First-principles data

Within r²SCAN, Al2SnSe (space group No. 122) is found to have a maximum phonon frequency at Γ (simulation cell) of 347.3 1/cm.